Q: What does DFT (LDA) give for Br1 Cl1 I1 Y1 (C2, monoclinic)?
A: The CBM effective mass is 0.99 m0.

Task: estimate the hybrid DFT (HSE06) result for Au1 Bi1 O2 (C2/m, monoclinic).
Answer: average distance from the Au site to its 2 nearest neighbors 2.008 Å

Q: What does DFT-PBEsol give for In1 Mg1 Pt2 (P4/mmm, tetragonal)?
A: The ρ(300 K) is 4 μΩ cm.

Q: What does DFT (r2SCAN) give for Ru2 Sc1 Zr1 (P4/mmm, tetragonal)?
A: The enthalpy of formation is -0.7 eV atom⁻¹.

Task: estimate the hybrid DFT (HSE06) result for TlSe-type InGaTe2 (at 4 gigapascals).
Answer: volume per atom 27 Å3/atom

Task: estimate the DFT (r2SCAN) result for Co1 In1 Mn2 (F-43m, cubic) (biaxial ε_∥ = -1.5%, (111) plane) (remark: not the ground state).
Answer: electronic density of states near the Fermi level (within about 0.2 eV) 0.675 states/eV per atom, average band velocity magnitude at E_F 3.426 10⁵ m/s, spin polarization P close to the Fermi level -40.78 %, largest local spin magnetic moment μ_spin 3.768 μ_B, strain energy per atom 3.935 meV per atom and ⟨σ_∥⟩ (tension positive) -3.215 GPa

Q: What does DFT (r2SCAN) give for Br4 F4 K1 Rb3 (Amm2, orthorhombic)?
A: The average ε_∞ is 2.681 and the static refractive index n(0) averaged over directions is 1.637.

Q: What does revTPSS give for SrCa2SSe2 (Immm) (remark: doubtful: it includes the strain energy of another functional's geometry)?
A: The mixing energy relative to Sr3SSe2 and Ca3SSe2 in the Immm structure is 12.68 meV per atom.

Q: What does AM05 give for Ba1 Bi2 Mn2 O1 (P4/mmm, tetragonal)?
A: The net magnetization is 0.0 μB/atom.

Q: What does SevenNet-l3i5 (machine-learned potential) give for Fe3PtB2 (Fmm2) (on the lattice of Fe3NiB2) (remark: without LO-TO splitting)?
A: The ω_max(Γ) is 499 1/cm.

Task: estimate the DFT (r2SCAN) result for Ge2 Mo3 Si1 V3 (P-62m, hexagonal).
Answer: basal-plane ρ_e-ph at 300 K 167.4 μΩ cm, ρ_ph(300 K) along c 77.50 μΩ cm, λ_ep 0.540 and electronic mean free path at T = 300 K 2.329 nm

Q: What does DFT-PBEsol give for Al2 As2 Ga1 N1 (Cm, monoclinic)?
A: The volume per atom is 19 Å3/atom.

Task: estimate the MVS result for S1 Sc2 Se1 Te1 (P2/m, monoclinic).
Answer: CBM effective mass 0.44 m0

Q: What does PET-MAD-S 1.6 (machine-learned potential) give for Cd2 Mg1 Te5 Zn2 (R3m, rhombohedral) (remark: without LO-TO splitting)?
A: The ω_max(Γ) is 284 1/cm.

Task: estimate the DFT-PBEsol result for SrAl3Si (I4mm).
Answer: lowest q = 0 optical phonon frequency ν_opt (minus sign if imaginary) 107.8 1/cm, basal-plane ρ_e-ph at 300 K 14.54 μΩ cm, ρ_ph(300 K) along c 47.17 μΩ cm, λ_ep 0.429 and electronic mean free path at T = 300 K 8.381 nm

Task: estimate the r²SCAN-L result for Al1 Co1 Ir1 Ti1 (F-43m, cubic).
Answer: calculated E_gap 0.0 eV